Simulation summary

formula  symmetry  case  functional  remark  result
the gas-phase dissociative electron attachment e⁻ + RuCl3Br → RuCl3 + Br⁻  -  -  CCSD(T)//ωB97X-D3(BJ)  not checked against measurements; some of this molecule's thresholds have a large triples correction; a ground state's spin is unsure  0 K thermochemical threshold energy -1.32 eV
amorphous mixed oxide of indium, gallium and zinc in the atomic proportions 1:2:1  -  O atom (bonded to 2 Ga and 1 Zn; 2.77 Å from the defect) (the higher in coupling of 2 such) at an O vacancy holding one H (charge -1; as H on metal; the missing O was bonded to 1 In, 1 Ga and 1 Zn; nearest metals Ga at 1.7 Å, In at 2.1 Å, Zn at 2.5 Å, Ga at 2.9 Å and Ga at 3.1 Å)  LAK on r2SCAN geometries  such values missed their lab check; a learned potential made the glass; it may ionize in a larger cell; metals trap two of the electrons, and in HSE06 such forms are almost never as stable as charge +1  ¹⁷O quadrupole coupling constant (C_Q) 3.53 MHz
adsorbed HCOOH on a bare monoclinic WO₃ (001) surface  -  undissociated, 0.92 molecules/nm²  r2SCAN+rVV10  -  adsorption-induced deformation energy of the surface 0.30 eV; ΔE_def of the adsorbate 0.10 eV; interaction energy of the deformed adsorbate and surface -1.68 eV; change in nonlocal dispersion energy on adsorption -0.25 eV; change in zero-point energy upon adsorption 0.06 eV; maximum harmonic frequency of the adsorbate 3136 cm⁻¹
SiC  P63mc  P on Si's site at the C core of the basal 30° Shockley partial, 4H polytype, Burgers vector 1/3⟨1-100⟩, line along ⟨11-20⟩, glide plane (0001), core structure: glide set, with its core atoms paired along the line, one defect per 12.3 Å of line  HSE06 on r2SCAN geometries  the same calculation in r2SCAN missed its lab check in Si  binding energy to the dislocation in charge state +1 (positive = attractive) 0.32 eV
amorphous In-Ga-Zn oxide (In:Ga:Zn = 1:3:2)  -  Ga atom (bonded to 4 O; 3.95 Å from the defect) at an O vacancy holding one H (charge -1; as H on metal; the missing O was bonded to 1 In, 1 Ga and 1 Zn; nearest metals Zn at 1.8 Å, In at 2.3 Å, Ga at 2.8 Å, Zn at 3.2 Å and Ga at 3.5 Å)  r2SCAN  not checked against measurements; a learned potential made the glass; metals trap two of the electrons, and in HSE06 such forms are almost never as stable as charge +1; includes a lasting rearrangement of the glass; without the cell's charged background, about 0.2 eV higher per unit of positive charge; with the core hole its sign may differ  Ga 1s XPS binding energy shift (initial-state approximation) referenced to the mean of all Ga sites in the defect-free film 0.40 eV; Ga 1s BE shift (initial state only, same atom, defective minus pristine) 0.17 eV
amorphous SiO₂ surface with a coverage of 4.1 OH/nm²  -  etch step (*O)2SiF2 + MeOH(g) → (*O)SiF2(OCH3) + *OH (MeOH breaking the Si-O back bond; once the site has reacted with 1 HF), 1.45 nm² slab cell, reaction at the Si with starting bonds of 1.57 and 1.58 Å to F and 1.59 and 1.61 Å to O, of which the 1.61 Å one is cleaved  HSE06-D3(BJ)//r2SCAN+rVV10 with a ωB97M-V cluster correction  not checked against measurements; one patch of a glass that a learned potential made; one site of one small amorphous model; the surface is metastable, as it has a lower form  energy change on adsorption of the intact reactant (negative if bound) -0.84 eV; relative energy of the product (separated reactants = 0) -0.37 eV
Pt_3/W₂N(001), tetragonal β-Mo₂N prototype, unterminated  -  lowest-energy 2D structure, lying flat  PBEsol  the surface is metastable, as it has a lower form; the flat form isn't level  smallest Pt-Pt separation within the cluster 2.52 angstrom; shortest interatomic distance to W in the surface 2.53 angstrom; net Bader charge of the cluster -1.81 e; Hirshfeld-partitioned net spin moment on the supported cluster 0.0 μB; E_adh (vs. isolated cluster at its as-adsorbed geometry, positive if bound) 12.77 eV
single gas-phase pair of neutral Ne and Ru atoms  -  lowest state found, classical two-body scattering using the repulsive portion of V(R), COM collision energy  scalar-relativistic Hartree-Fock  not checked against measurements  elastic momentum-transfer cross section Qm at 100 eV 3.18 Å²; elastic momentum-transfer cross section Qm at 300 eV 1.81 Å²; elastic momentum-transfer cross section Qm at 1000 eV 0.914 Å²; elastic momentum-transfer cross section Qm at 3000 eV 0.430 Å²
a-ZrO₂ between two TiN(001) contacts  -  N atom (bonded to 5 Ti at 2.06 to 2.14 Å; in the electrode's outer plane) in a stack  LAK ΔSCF on r2SCAN geometries  atoms' shifts narrowly missed their lab check; one small model of the interface; the stack has a lower, rebuilt form  N 1s core-level binding energy referenced to EF and calibrated against one experimental peak 396.56 eV; N 1s binding energy shift relative to the average peak position in the electrode interior -0.52 eV
a shorted capacitor of polar (Pca21) ZrO2 (111) between Ni(111) electrodes  -  6 cation planes thick, fcc Ni strained to fit the film, abrupt single-domain model, polarization counted from cubic fluorite  r2SCAN+rVV10  not checked against measurements  out-of-plane polarization ratio P_mid-film/P_bulk 105 %
Zr single atom on pristine 1T-phase PtS₂ monolayer, free-standing  -  at the highest point of the minimum-energy path through the sheet  r2SCAN+rVV10  -  atom-to-midplane distance of the sheet 0.00 angstrom; Bader charge of Zr 2.11 e; Hirshfeld moment on Zr 0.00 μB; net spin magnetization 0 μB; nearest-neighbour Zr–S distance 2.48 angstrom; nearest-neighbour Zr–Pt distance 2.56 angstrom
amorphous mixed oxide of indium, gallium and zinc in the atomic proportions 1:4:1  -  O atom (bonded to 4 Ga; 3.60 Å from the defect) at an O vacancy holding one H (charge -1; as H on metal; the missing O was bonded to 3 Ga; nearest metals Ga at 1.8 Å, Ga at 2.2 Å, Ga at 2.4 Å, Ga at 2.8 Å and Zn at 3.2 Å)  LAK on r2SCAN geometries  such values missed their lab check; a learned potential made the glass; it may ionize in a larger cell; metals trap two of the electrons, and in HSE06 such forms are almost never as stable as charge +1  ¹⁷O quadrupole coupling constant (C_Q) 2.55 MHz
amorphous mixed oxide of indium, gallium and zinc in the atomic proportions 1:1:4  -  Ga atom (neighbours O at 1.83, 1.86, 1.87 and 1.90 Å; nearest metal In at 3.08 Å; 2.41 Å from the defect) at interstitial H (charge +1; as a hydroxyl; nearest metals Ga at 2.4 Å, Zn at 2.6 Å, In at 2.6 Å, Ga at 3.1 Å and Ga at 3.5 Å)  r2SCAN  not checked against measurements; a learned potential made the glass; without the cell's charged background, about 0.2 eV higher per unit of positive charge; with the core hole its sign may differ  Ga 1s XPS binding energy shift (initial-state approximation) referenced to the mean of all Ga sites in the defect-free film 0.56 eV; Ga 1s BE shift (initial state only, same atom, defective minus pristine) 0.47 eV
bond-breaking step HCOOH* → CHOH* + oxygen adatom on ruthenium (0001) with a preadsorbed CO density of 9.8 nm⁻²  -  supercell area of 1.02 nm²  rev-vdW-DF2  not checked against measurements  energy of reaction with all species adsorbed separately 0.00 eV
solid Ni(C8H16N3S2)2 (C8H16N3S2 has SMILES CCN(CC)C([S-])=NC(=S)N(C)C)  -  molecular crystal, space group P21/c, Z = 2 in the primitive cell  PBE0-D4//rev-vdW-DF2  the same calculation in rev-vdW-DF2 missed its lab check on differences between like compounds  static sublimation energy without vibrational contributions 201.5 kJ/mol; estimated sublimation enthalpy ΔH_sub at 298 K (static ΔE_sub − 2RT) 196.5 kJ/mol; D4 London dispersion contribution to the sublimation energy (no vibrations) 204.4 kJ/mol
4-formula-unit perovskite SrTiO₃ cell containing 1 Sc and 1 Nb in place of Ti atoms  -  lowest-energy configuration found, zero stress, space group P1  PBEsol  not checked against measurements  min. optical phonon freq. at Γ (20 atoms/cell, no NAC) 31 cm⁻¹; maximum zone-center optical frequency ω_max for the 20-atom cell excluding LO-TO splitting 818 cm⁻¹
a-In₂O₃  -  In atom (bonded to 5 O at 2.07 to 2.33 Å), defect-free quenched configuration #1  HSE06 on r2SCAN geometries  such values missed their lab check, which had only other elements; a learned potential made the glass  quadrupole coupling constant C_Q of ¹¹⁵In -261 MHz
SiH2(NEt2)2 adsorbed on Si(111), with one H on each top Si atom  -  undissociated, 0.65 molecules/nm²  r2SCAN+rVV10  -  adsorption-induced deformation energy of the surface 0.01 eV; ΔE_def of the adsorbate 0.06 eV; interaction energy of the deformed adsorbate and surface -0.58 eV; change in nonlocal dispersion energy on adsorption -0.46 eV
formerly bare TiN(100) after exchanging 1.4 N per nm² for F at 3 F per N  -  reaction N(surface) + 3/2 F2(g) → 3 F(surface) + 1/2 N2(g), 0.71 nm² supercell  r2SCAN+rVV10  not checked against measurements  coverage-averaged reaction energy, 0 → this coverage -11.01 eV
wurtzite AlN  -  (0001) film at -1% biaxial strain, uniform polarization reversal through the layered hexagonal structure  r2SCAN+rVV10  this method missed its lab check; real films switch at far lower fields  intrinsic coercive field from the maximum slope of the switching path, forward 44.6 MV/cm; intrinsic coercive field for backward switching, from the steepest slope of the energy path 45.0 MV/cm
Os₂Lu  P6₃/mmc  J ∥ [1̄21̄0] on (101̄1), single crystal, Fuchs-Sondheimer-type diffuse surfaces with p = 0  r2SCAN + a Boltzmann size-effect model  not checked against measurements; its bulk resistivity comes from a calculation that missed its lab check; the mean free path is too short for Boltzmann transport to be reliable  ρ_film (5 nm, 295 K) 133 μΩ·cm; ρ_film (10 nm, 295 K) 124 μΩ·cm; ρ_film (20 nm, 295 K) 120 μΩ·cm
unsupported (110) nanosheet comprising 6 cationic layers of t-Hf₀.₅Zr₀.₅O₂ (P42/nmc)  -  indexed with a = 3.6 Å, b = 3.6 Å, c = 5.2 Å, alternating Hf/Zr layers, coverage of 1 NH₃ per 26 Å² surface cell on each side  HSE06 on r2SCAN+rVV10 geometries  not checked against measurements  bulk energy of the parent phase with respect to monoclinic P21/c bulk 124.8 meV per cation
aqueous [B(OH)2F-OSiH3]⁻  -  before any attack on the bond shown by the dash  B3LYP-D4/C-PCM  -  B–O(leaving group) distance 1.477 angstrom
intermediate in the aqueous cleavage of the Si-O bond of Si(OCH3)2(CH2OC(O)(CH2CH2CH3))-OCH3 by OH⁻  -  3 further explicit waters, etchant at 1 mol/L, associative path; at this point: adduct  ωB97M-V/SMD//B3LYP-D4  -  WBI(Si–O_leaving) 0.54; charge of the central Si in Knizia's intrinsic atomic orbital scheme 1.73 e; IAO atomic charge on the departing O atom -0.74 e
amorphous InGaZnO₄ quenched at 3 K/ps  -  O atom (bonded to 1 In and 2 Ga; 3.29 Å from the defect) at interstitial H (charge -1; as H on metal; nearest metals Zn at 1.7 Å, In at 1.8 Å, In at 2.8 Å, Ga at 3.3 Å and Zn at 3.5 Å)  LAK on r2SCAN geometries  such values missed their lab check; a learned potential made the glass; usually not the lowest form at this charge  ¹⁷O quadrupole coupling constant (C_Q) 4.31 MHz
W(110) (clean surface)  -  reaction Mo(PhEt)2 → C16H19Mo* + H* (by C-H scission; Mo(PhEt)2 = bis(ethylbenzene)molybdenum) at a full inhibitor layer of butylphosphonic acid (bound by BuPO3H2 → PC4H10O3* + ½ H2; 5.4 per nm²), less one molecule per cell,, surface cell area 1.48 nm²  r2SCAN+rVV10  an unconfirmed saddle; the reference layer relaxed to a lower form  Bader partial charge on the reacting C atom in the transition-state structure -0.23 e; Bader partial charge on the reacting H atom in the transition-state structure -0.23 e
the reaction CHCHCHC* → CHCHC* + CH* on Ni/Si-terminated NiSi(010) (axes b < a < c)  -  -  harmonic transition-state theory on rev-vdW-DF2  this method missed its lab check on barriers; the surface itself rearranges  log10(kf/s⁻¹) at 200 °C -5.1; log10(kf/s⁻¹) at 300 °C -1.9; log10(kf/s⁻¹) at 400 °C 0.4; base-10 logarithm of the per-site reverse rate constant in s⁻¹ at 300 °C and unit coverages -1.8
antipolar orthorhombic (Pbca) HfO2 with Al on 6.25% of the cation sites, Ce on 3.12% of the cation sites and compensating vacancies on 1.56% of the O sites  -  stress-free, one quasi-random Hf29Al2CeO63 cell  r2SCAN+rVV10  not checked against measurements  shortest pseudocubic lattice parameter 4.995 angstrom; intermediate edge length of the pseudocubic cell 5.033 angstrom; longest pseudocubic lattice parameter 5.199 angstrom
Pca2_1 Hf₀.₅Zr₀.₅O₂:Y with 6.25% Y on the cation sublattice and 1.56% compensating plus 1.56% uncompensated V_O on the O sublattice  -  stress-free, one Hf₁₅Zr₁₅Y₂O₆₂ SQS, monodomain, 1 = long axis, 3 = polarization direction with fluorite as the nonpolar reference  r2SCAN+rVV10  not checked against measurements  C11 365 GPa; C22 379 GPa; C33 369 GPa; C23 125 GPa; C13 114 GPa; C12 147 GPa
gas-phase reaction AlMe2(GeH3) → AlMe2 + GeH3  -  -  a collision-limit estimate on r2SCAN-D4//PBE0-D3(BJ)  not checked against measurements  log10 of an upper bound on the high-pressure rate constant in s⁻¹ at 200 °C -13.5; log10 of an upper bound on the high-pressure rate constant in s⁻¹ at 300 °C -8.2; log10 of an upper bound on the high-pressure rate constant in s⁻¹ at 400 °C -4.5
ionizing electron–Ta(SiH₃)F₄ collision producing TaF₄ + SiH₃⁺ + 2e in the gas phase  -  -  r2SCAN-D4//ωB97X-D3(BJ)  not checked against measurements  0 K thermochemical threshold energy 10.56 eV
single gas-phase pair of neutral Fe and Pt atoms  -  zero of energy at infinitely separated atoms, lowest electronic state obtained  scalar-relativistic PBE0  not checked against measurements  pair potential V(r) at r = 0.7 Å 731.7 eV; pair potential V(r) at r = 0.8 Å 413.6 eV; pair potential V(r) at r = 0.9 Å 242.1 eV